compound & symmetry & theory & remark & result \\
\hline
TaVCo & Imma & r²SCAN & - & d$_{NN}$(V–V) 2.40 angstrom; d$_{NN}$(V–Co) 2.44 angstrom; d$_{NN}$(Ta–V) 2.83 angstrom \\
ScPd$_2$Au & P4/mmm & r²SCAN & - & V$_{zz}$(Sc) 0.33 ×10²¹ V/m²; η$_Q$(Sc) 0.00; absolute value of the nuclear quadrupole coupling constant of scandium 1.74 MHz; highest-frequency Sc NQR line 0.373 MHz; V$_{zz}$(Pd) -8.17 ×10²¹ V/m²; η$_Q$(Pd) 0.10 \\
AgZrTeO$_6$ & C2/c & r²SCAN & - & rigidity modulus 35.5 GPa; elastic modulus (E) 92.2 GPa; Poisson's ratio 0.30; ρ 5.80 g/cm³; bulk modulus under hydrostatic loading 59.6 GPa; Ranganathan–Ostoja-Starzewski anisotropy index 1.9 \\
BaCr$_4$Sb$_2$O$_{12}$ & I4/m & r2SCAN+U shifted to the HSE06 gap & - & refractive index n (λ → ∞) 1.99; high-frequency dielectric constant 3.94; refractive index n (λ = 589 nm) 2.02; static electronic birefringence 0.081; birefringence at 589 nm 0.087; ν$_d$ 36 \\
Pd2Cu2Zn7 & Imm2 & r²SCAN & - & Pd 4d PDOS per atom integrated over occupied states 9.6; centre of gravity of the occupied Pd 4d states with respect to the Fermi energy -3.47 eV; Cu 3d PDOS per atom integrated over occupied states 9.8; centre of gravity of the occupied Cu 3d states with respect to the Fermi energy -3.31 eV; Zn 3d PDOS per atom integrated over occupied states 10; centre of gravity of the occupied Zn 3d states with respect to the Fermi energy -7.61 eV \\
Nb$_3$InBi$_5$ & P6/mmm & r2SCAN+rVV10 & - & density of states at the Fermi level with spin-orbit coupling 0.57 per eV per atom \\
Y$_8$BTe$_4$Se$_3$ & R$\bar{3}$m & r2SCAN+rVV10 & - & mean atoms-in-molecules (AIM) charge on Y 1.68 e; mean atoms-in-molecules (AIM) charge on B -2.63 e; mean atoms-in-molecules (AIM) charge on Te -1.45 e; mean atoms-in-molecules (AIM) charge on Se -1.66 e \\
Y$_4$ZnTe$_3$ & Cmmm & r2SCAN+rVV10 & - & real part of the dielectric function at 633 nm 1.1; imaginary dielectric function ε$_2$(633 nm) 7.4 \\
SrLaIn & Pnma & r²SCAN & - & unscreened plasma frequency 0.64 eV; RMS Fermi velocity 2.69 ×10⁵ m/s; λ × ρ$_0$ 343 ×10⁻¹⁶ Ω m²; plasma frequency along the direction where it is lowest 0.55 eV; largest principal plasma frequency 0.77 eV; ρ × λ (best axis) 246 ×10⁻¹⁶ Ω m² \\
LaY3B24 & Cmmm & r²SCAN & - & mean atoms-in-molecules (AIM) charge on La 1.77 e; mean atoms-in-molecules (AIM) charge on Y 1.93 e; mean atoms-in-molecules (AIM) charge on B -0.31 e \\
Sr$_2$Ag$_3$Ge & Pmm2 & r²SCAN & metallic, and in good metals electrons carry most of the heat & B/G ratio 2.20; longitudinal speed of sound 3.42 km/s; transverse wave speed c$_T$ 1.82 km/s; average elastic wave velocity v$_m$ 2.03 km/s; Debye characteristic temperature 204 K; minimum phonon thermal conductivity 0.45 W/m·K \\
Rh$_5$Ga$_2$Al & Pbam & r²SCAN & - & Rh 4d PDOS at E$_F$ (states/eV/Rh atom) 0.77; Ga 4s PDOS at E$_F$ (states/eV/Ga atom) 0.052; Ga 4p PDOS at E$_F$ (states/eV/Ga atom) 0.086; Al 3p PDOS at E$_F$ (states/eV/Al atom) 0.18 \\
BaSrGdSbO6 & P-1 & r²SCAN & - & E$_{hull}$ 14 meV/atom; cohesive energy 5.63 eV atom⁻¹; ρ 6.71 g/cm³; formation energy with SOC -2.882 eV atom⁻¹ \\
C2H8AsNO6 & P21/c & r2SCAN + spin-orbit coupling & - & valence-band spin splitting 0.00 meV; spin-splitting coefficient α$_{VB}$ 0.00 eV Å; spin splitting of the conduction band 0.00 meV; spin-splitting strength α in the conduction band 0.00 eV Å \\
Y5As3 & P63/mcm & r²SCAN & - & mean Bader basin volume V$_{Bader}$ of Y 18.3 Å3; mean Bader basin volume V$_{Bader}$ of As 31.8 Å3 \\
PrSm3S6 & P21/m & r2SCAN+rVV10 & - & E(VB) − E(VB−1) 0.36 eV \\